Na3Ba4AgTe3SeF4 in Cm was studied in r²SCAN+rVV10, where its volumetric mass density equals 5.13 g/cc, its energy relative to competing phases equals 26 meV/atom and its atomisation energy per atom equals 4.30 eV per atom.
CuGe12Si16P3 in P1 was studied in r2SCAN, where its volumetric mass density equals 3.71 g/cc, its energy relative to competing phases equals 70 meV/atom and its atomisation energy per atom equals 4.21 eV per atom.
Within r²SCAN+rVV10, orthorhombic Mg$_3$Se$_2$S in Immm, no. 71 is found to have a volumetric mass density of 3.78 g/cc, an energy relative to competing phases of 11 meV/atom and an atomisation energy per atom of 3.85 eV per atom.
orthorhombic SrCa$_2$N$_2$ in Pbcn, no. 60 was studied in r²SCAN+U, where its volumetric mass density equals 3.51 g/cc and its energy relative to competing phases equals 60 meV/atom.
Within r²SCAN+rVV10, trigonal ordered HfSe$_{1.75}$S$_{0.25}$ in P3m1, no. 156 is found to have a volumetric mass density of 7.22 g/cc, an energy relative to competing phases of 1 meV/atom and an atomisation energy per atom of 5.64 eV per atom.
Within r2SCAN, Nd8PoO3(AsO4)7F in P1 is found to have a volumetric mass density of 6.13 g/cc and an energy relative to competing phases of 35 meV/atom.
Within r2SCAN, hexagonal TbNiP in P6$_3$/mmc, no. 194 is found to have a volumetric mass density of 8.16 g/cc, an energy relative to competing phases of -49 meV/atom and an electronic density of states at the Fermi level N(E$_F$) of 0.48 per eV per atom.
Within vdW-DF3-opt2, Ga2S3 in P321 is found to have a volumetric mass density of 3.71 g/cc and an energy relative to competing phases of 66 meV/atom. In the lab, Ga2S3 (monoclinic, Cc) shows a density of 3.7 g/cm³ (298 K).
Within r²SCAN+rVV10, tetragonal AgInSi$_2$As$_4$ in I$\bar{4}$, no. 82 is found to have a volumetric mass density of 5.16 g/cc, an energy relative to competing phases of 36 meV/atom and an atomisation energy per atom of 3.58 eV per atom.
orthorhombic Be$_3$Ga$_2$Si$_6$O$_{18}$ in C222, no. 21 was studied in r2SCAN, where its volumetric mass density equals 2.77 g/cc, its energy relative to competing phases equals 96 meV/atom and its atomisation energy per atom equals 6.08 eV per atom.
orthorhombic AgMg$_2$GaSe$_4$ in Pmn2$_1$, no. 31 was studied in r2SCAN, where its volumetric mass density equals 4.39 g/cc, its energy relative to competing phases equals 7 meV/atom and its atomisation energy per atom equals 3.41 eV per atom.
tetragonal YZr$_5$N$_8$ in I$\bar{4}$, no. 82 was studied in r2SCAN, where its volumetric mass density equals 6.84 g/cc, its energy relative to competing phases equals 183 meV/atom, its atomisation energy per atom equals 6.69 eV per atom and its electronic density of states at the Fermi level N(E$_F$) equals 0.35 per eV per atom.
Within r2SCAN, cubic ordered In$_{0.5}$Al$_{0.5}$F$_3$ in Fm$\bar{3}$m, no. 225 is found to have a volumetric mass density of 3.67 g/cc, an energy relative to competing phases of 20 meV/atom and an atomisation energy per atom of 4.73 eV per atom.
Ba6Bi3O in Cmc21 was studied in r²SCAN+rVV10, where its volumetric mass density equals 5.37 g/cc, its energy relative to competing phases equals 120 meV/atom, its atomisation energy per atom equals 3.78 eV per atom and its electronic density of states at the Fermi level N(E$_F$) equals 0.28 per eV per atom.
Within r2SCAN, tetragonal MgPt$_2$Ga in I4/mmm, no. 139 is found to have a volumetric mass density of 13.46 g/cc, an energy relative to competing phases of 20 meV/atom, an atomisation energy per atom of 4.78 eV per atom and an electronic density of states at the Fermi level N(E$_F$) of 0.20 per eV per atom.
Within r2SCAN, tetragonal Hf$_4$Os$_5$Si in P4/mmm, no. 123 is found to have a volumetric mass density of 17.35 g/cc, an energy relative to competing phases of 93 meV/atom, an atomisation energy per atom of 7.71 eV per atom and an electronic density of states at the Fermi level N(E$_F$) of 0.10 per eV per atom.
YBiO4 in P2/c was studied in r²SCAN+rVV10, where its volumetric mass density equals 7.71 g/cc, its energy relative to competing phases equals -17 meV/atom and its atomisation energy per atom equals 5.33 eV per atom.
hexagonal B$_2$O$_3$ in P$\bar{6}$, no. 174 (NSP calculation) was studied in r2SCAN, where its volumetric mass density equals 1.70 g/cc and its atomisation energy per atom equals 6.68 eV per atom. Experiment gives B2O3 (amorphous) a density of 1812 kg/m³ (298 K). Experiment gives B2O3 (phase not stated) a cohesive energy of 3145.7 kJ/mol (298 K, enthalpy of atomisation at 298.15 K).
Within r2SCAN, tetragonal Hf$_2$Os$_4$AlSb in P4/mmm, no. 123 is found to have a volumetric mass density of 16.42 g/cc, an energy relative to competing phases of 64 meV/atom and an atomisation energy per atom of 6.87 eV per atom.
monoclinic Sc$_5$Ge$_4$Se$_{14}$ in C2/m, no. 12 was studied in r²SCAN+rVV10, where its volumetric mass density equals 4.70 g/cc, its energy relative to competing phases equals 59 meV/atom, its atomisation energy per atom equals 4.41 eV per atom and its electronic density of states at the Fermi level N(E$_F$) equals 0.45 per eV per atom.
K16Cd8OTe15 in P-1 was studied in r²SCAN+rVV10, where its volumetric mass density equals 3.96 g/cc, its energy relative to competing phases equals 16 meV/atom and its atomisation energy per atom equals 2.69 eV per atom.
CsSiAsTe in P-43m was studied in r2SCAN, where its volumetric mass density equals 2.93 g/cc, its energy relative to competing phases equals 111 meV/atom and its atomisation energy per atom equals 3.16 eV per atom.
Within r2SCAN, BaAl2C2 in Amm2 is found to have a volumetric mass density of 4.38 g/cc, an energy relative to competing phases of 58 meV/atom and an atomisation energy per atom of 5.06 eV per atom.
rhombohedral Pt$_7$IrO$_{15}$F in R3, no. 146 was studied in B3LYP, where its volumetric mass density equals 12.28 g/cc and its energy relative to competing phases equals 139 meV/atom.